Calculated properties

At the r2SCAN-D4//ωB97X-D3(BJ) level, the ionizing electron–BH₂(OH₂) collision producing BH₂ + H₂O⁺ + 2e in the gas phase (remark: not checked against measurements; the neutral has a lower form) shows a thermodynamic threshold (T = 0 K) of 13.02 eV.
According to r2SCAN-D4//ωB97X-D3(BJ), the gas-phase dissociative electron attachment e⁻ + GeMe3(CH2tBu) → GeMe3⁻ + CH2tBu (remark: not checked against measurements) has a thermodynamic threshold (T = 0 K) of 1.87 eV.
At the PBE0-D3(BJ)//ωB97X-D3(BJ) level, the gas-phase dissociative ionization e⁻ + SiCpMe → SiMe + Cp⁺ + 2 e⁻ (remark: not checked against measurements) shows a thermodynamic threshold (T = 0 K) of 11.27 eV.
According to ωB97M-V//ωB97X-D3(BJ), the gas-phase DEA reaction AsHF₂ + e⁻ → AsHF⁻ + F (remark: not checked against measurements) has a thermodynamic threshold (T = 0 K) of 3.40 eV.
According to ωB97M-V//ωB97X-D3(BJ), the formation of the ScH₂⁺/OH⁻ ion pair in electron collisions with free ScH₂(OH) molecules (remark: not checked against measurements; a ground state's spin is unsure) has a thermodynamic threshold (T = 0 K) of 10.55 eV.
According to B2GP-PLYP-D3(BJ)//ωB97X-D3(BJ), the dissociative (e,2e) reaction of gas-phase Mo(CF₃)F₅ leading to neutral Mo(CF₃)F₄ and the F⁺ ion (remark: not checked against measurements) has a thermodynamic threshold (T = 0 K) of 20.85 eV.
At the PBE0-D3(BJ)//ωB97X-D3(BJ) level, dissociative electron attachment to gas-phase FeS producing Fe⁻ and S (remark: not checked against measurements) shows a thermodynamic threshold (T = 0 K) of 3.15 eV.
At the ωB97M-V//ωB97X-D3(BJ) level, the gas-phase dissociative electron attachment e⁻ + SbO2Cl → SbOCl⁻ + O (remark: not checked against measurements; unsure, as CCSD(T) disagrees) shows a thermodynamic threshold (T = 0 K) of 0.07 eV.
At the ωB97M-V//ωB97X-D3(BJ) level, the ionizing electron–Be(OH)₂ collision producing Be(OH) + OH⁺ + 2e in the gas phase (remark: not checked against measurements) shows a thermodynamic threshold (T = 0 K) of 18.94 eV.
According to r2SCAN-D4//ωB97X-D3(BJ), the formation of the MoF₅⁺/OH⁻ ion pair in electron collisions with free MoF₅(OH) molecules (remark: not checked against measurements) has a thermodynamic threshold (T = 0 K) of 11.23 eV.
According to r2SCAN-D4//ωB97X-D3(BJ), the gas-phase ion-pair formation e⁻ + Mo(NtBu)Me → Mo(NtBu)⁺ + CH3⁻ + e⁻ (remark: not checked against measurements) has a thermodynamic threshold (T = 0 K) of 8.77 eV.
According to PBE0-D3(BJ)//ωB97X-D3(BJ), the gas-phase dissociative ionization e⁻ + AlMe(nPr) → AlMe⁺ + nPr + 2 e⁻ (remark: not checked against measurements) has a thermodynamic threshold (T = 0 K) of 9.38 eV.
According to B2GP-PLYP-D3(BJ)//ωB97X-D3(BJ), the gas-phase DEA reaction MoCl₂Br + e⁻ → MoCl₂⁻ + Br (remark: not checked against measurements) has a thermodynamic threshold (T = 0 K) of 1.06 eV.
At the CCSD(T)//ωB97X-D3(BJ) level, the gas-phase dissociative electron attachment e⁻ + tBuCOOH → CH3C(CH2)(CH3)C(O)OH + H⁻ (parent molecule: pivalic acid) (remark: not checked against measurements) shows a thermodynamic threshold (T = 0 K) of 3.62 eV.
According to ωB97M-V//ωB97X-D3(BJ), the gas-phase ion-pair formation e⁻ + Si(NiPr2) → Si⁻ + NiPr2⁺ (rearranged) + e⁻ (remark: not checked against measurements) has a thermodynamic threshold (T = 0 K) of 7.70 eV.
At the r2SCAN-D4//ωB97X-D3(BJ) level, the gas-phase dissociative electron attachment e⁻ + W(vinyl)F5 → W(vinyl)F4 + F⁻ (remark: not checked against measurements) shows a thermodynamic threshold (T = 0 K) of 1.24 eV.
According to B2GP-PLYP-D3(BJ)//ωB97X-D3(BJ), the gas-phase dissociative ionization e⁻ + AlMe(SMe) → Al(SMe)⁺ + CH3 + 2 e⁻ (remark: not checked against measurements) has a thermodynamic threshold (T = 0 K) of 9.84 eV.
According to r2SCAN-D4//ωB97X-D3(BJ), the gas-phase dissociative ionization e⁻ + TaMe2 → TaMe + CH3⁺ + 2 e⁻ (remark: not checked against measurements) has a thermodynamic threshold (T = 0 K) of 13.38 eV.
According to ωB97M-V//ωB97X-D3(BJ), the gas-phase dissociative ionization e⁻ + Si(iBu)F3 → Si(iBu)F2⁺ + F + 2 e⁻ (remark: not checked against measurements) has a thermodynamic threshold (T = 0 K) of 13.97 eV.
At the B2GP-PLYP-D3(BJ)//ωB97X-D3(BJ) level, the gas-phase dissociative ionization e⁻ + Pd(hfac)2 → Pd(hfac) + hfac⁺ (rearranged) + 2 e⁻ (hfac: hexafluoroacetylacetonato) (remark: not checked against measurements) shows a thermodynamic threshold (T = 0 K) of 13.64 eV.
At the ωB97M-V//ωB97X-D3(BJ) level, the gas-phase DEA reaction SiBrI₃ + e⁻ → SiI₃⁻ + Br (remark: not checked against measurements) shows a thermodynamic threshold (T = 0 K) of 0.22 eV.
According to CCSD(T)//ωB97X-D3(BJ), the gas-phase DEA reaction NbFCl₂ + e⁻ → NbFCl⁻ + Cl (remark: not checked against measurements; a ground state's spin is unsure) has a thermodynamic threshold (T = 0 K) of 3.13 eV.
According to ωB97M-V//ωB97X-D3(BJ), electron-impact cracking of CClBrI₂ gas to CClI₂⁺ + Br + 2e⁻ has a thermodynamic threshold (T = 0 K) of 9.80 eV.
According to B2GP-PLYP-D3(BJ)//ωB97X-D3(BJ), the gas-phase dissociative ionization e⁻ + ZrClBr → ZrCl⁺ + Br + 2 e⁻ (remark: not checked against measurements) has a thermodynamic threshold (T = 0 K) of 11.29 eV.